* BaGa2Ge2O8 [No. 14]: revPBE+D3 formation energy -1.97 eV per atom